First-principles data

r2SCAN predicts that an additional H atom in a-Ta$_{36}$Si$_{14}$N$_{50}$ (in one cell, at the highest saddle of the easiest endless path, with nearby atoms N 1.24, N 1.44, Ta 2.02 Å away) (remark: a learned potential made the glass) has an imaginary vibrational frequency of H in the fixed host (lowest of three modes) of 1255 cm⁻¹, a frozen-host H vibrational frequency ν$_2$ (second of three in ascending order) of 1018 cm^-1 and a highest of the three normal-mode frequencies of hydrogen in a rigid host of 1514 cm^-1.